With r2SCAN+rVV10, we obtain for the band of the Si-O stretch of OH bonded to Si (mixed with the bend of OH bonded to Si; motion of the slab's own bonds; 3 modes per cell) at the reacting site before the step O-H* + MoOCl4 → O-MoOCl3* + HCl on α-cristobalite SiO2(101) with 4.9 single silanols per nm² (1.6 nm² cell) (remark: not checked against measurements) an out-of-plane IR intensity per cell of 390 km/mol.

Calculations on the gas-phase dissociation ZrCl3(dmp)⁺ → ZrCl2(dmp)⁺ + Cl (dmp: 3-dimethylaminopropyl) with ωB97M-V//ωB97X-D3(BJ) (remark: not checked against measurements) yield an E<sub>diss</sub> at 0 K of 2.58 eV.

With RPBE, we obtain for Ti segregated at the Σ9 (221)[1-10] symmetric tilt grain boundary in fcc Rh (one solute per 0.87 nm² of boundary area) (remark: the same calculation in r2SCAN missed its lab check) an impurity segregation energy from substitutional solution in bulk rhodium, energetically most favourable site (negative if bound) of -0.16 eV.

Calculations on (CH3)2AlCl adsorbed on Si(100)-(2×1) with each dimer atom bonded to a single F (coverage 0.85 per nm², reacted: split into AlCH3FCl (with F from the surface, on F) and CH3 (on Si), 1 Al-C bond opened) with rev-vdW-DF2//r2SCAN+rVV10 (remark: not checked against measurements; counts from the monomer, though the vapour can be largely dimers; other products may be lower) yield an E<sub>ads</sub> for reactive adsorption from the gas phase (negative if exothermic) of -2.06 eV.

Calculations on the reaction MoH(Cp)* → MoH* + (Cp)* on Si-terminated Mo3Si(110) with RPBE//rev-vdW-DF2 (remark: this method puts whole depositions too far uphill) yield an energy of reaction with all species adsorbed separately of 2.03 eV.

Calculations on the gas-phase ion-pair formation e⁻ + NbF5(CO) → NbF4(CO)⁺ + F⁻ + e⁻ with r2SCAN-D4//ωB97X-D3(BJ) (remark: not checked against measurements) yield an E<sub>th</sub> (thermochemical, 0 K) of 9.80 eV.

With rev-vdW-DF2, we obtain for SiH<sub>3</sub>F on Ir(211) (remark: some starts fell apart, so it may be short-lived) a change in zero-point vibrational energy (ZPVE) upon adsorption of 0.02 eV, a net QTAIM charge on the adsorbate of -0.02 e, a work function change upon adsorption at one adsorbate per 1.09 nm² of -0.32 eV and a top harmonic vibrational frequency of the adsorbed species of 2191 cm^-1.

With r2SCAN ΔSCF on r2SCAN+rVV10 geometries, we obtain for a Si atom (in ClH2Si; bonded to 2 H and Cl, and to As of the surface) of reacted SiH2Cl2 (split into ClH2Si (on As) and Cl (on Ga)) on clean GaAs(110) surface (adsorbate coverage of 0.74 per nm²) (remark: not checked against measurements; other products may be lower) a Si 2p3/2 core-level shift relative to Si bonded to 2 H and 2 Cl in gas-phase SiH<sub>2</sub>Cl<sub>2</sub> of -2.43 eV, a Si 2p3/2 initial-state CLS (vs. Si bonded to 2 H and 2 Cl in gas-phase SiH<sub>2</sub>Cl<sub>2</sub>) of -0.02 eV and a final-state contribution to the Si 2p3/2 core-level shift relative to Si bonded to 2 H and 2 Cl in gas-phase SiH<sub>2</sub>Cl<sub>2</sub> of -2.41 eV.